First-principles data

PET-OMAD-S (machine-learned potential) gives Pd3Au5 [Cmmm] a formation energy of -0.09 eV/atom.
GGA-PBEsol predicts that Ni2CuAl4 [R-3m] has a formation energy of -0.48 eV/atom.
r2SCAN+D3(BJ)-ATM gives CsRbHg3Sn2S8 [P1] a formation energy of -0.71 eV/atom.
GGA-PBEsol predicts that Ga6P5Sb [Cm, monoclinic] has a formation energy of -0.21 eV/atom.
GGA-PBEsol predicts that Pt4Ag5 [I4/mmm, tetragonal] has a formation energy of 0.03 eV/atom.
r²SCAN gives Zr5Ti3Co2Ag6 [I4mm, tetragonal] a formation energy of -0.05 eV/atom.
r²SCAN predicts that Hf2CrSi2 [P4/mbm] has a formation energy of -0.61 eV/atom.
GGA-PBEsol predicts that Co3NiAl3 [R3m] has a formation energy of -0.07 eV/atom.
r²SCAN predicts that PdNiTe [Pnma, orthorhombic] has a formation energy of -0.24 eV/atom.
SevenNet-l3i5 (machine-learned potential) predicts that Ag4Al [I4/m] has a formation energy of -0.06 eV/atom.
GGA-PBEsol gives Pu2Pd2In [P4/mbm] (remark: not the ground state) a formation energy of -0.57 eV/atom.
GGA-PBEsol predicts that Sc2PBi [R3m, rhombohedral] has a formation energy of -1.10 eV/atom.
optB88-vdW gives Y5Ga4 [C2/m, monoclinic] (remark: doubtful: it includes the strain energy of another functional's geometry) a formation energy of -0.62 eV/atom.
GGA-PBEsol gives CaAu3Sn3 [P21/m, monoclinic] a formation energy of -0.40 eV/atom.
RPA@r2SCAN predicts that NbC2 [P63/mmc, hexagonal] has a formation energy of 0.76 eV/atom.
GGA-PBEsol gives Sc2In3N5 [R3m, rhombohedral] a formation energy of -0.67 eV/atom.
optPBE-vdW predicts that YScCS [P63mc, hexagonal] (remark: doubtful: it includes the strain energy of another functional's geometry) has a formation energy of -1.46 eV/atom.
r2SCAN+D3(BJ) gives a sheet of ZrMo2Se4Te2 [Cm] (1 layer) a formation energy of -0.64 eV/atom.
SevenNet-l3i5 (machine-learned potential) predicts that VCr3Ru4 [Im-3m, cubic] has a formation energy of -0.07 eV/atom.
SevenNet-0 (machine-learned potential) predicts that Y5CS5 [C2/m, monoclinic] has a formation energy of -1.82 eV/atom.
r²SCAN predicts that Zr2TiN2 [C2/m, monoclinic] has a formation energy of -1.68 eV/atom.
HSE predicts that K2NaZnF6 [Fm-3m, cubic] (remark: doubtful: it includes the strain energy of another functional's geometry) has a formation energy of -2.39 eV/atom.
r²SCAN gives Li2ZnSiSeSTe2 [P1] a formation energy of -0.82 eV/atom.
r²SCAN gives HfNb3C2N2 [Cm, monoclinic] a formation energy of -1.07 eV/atom.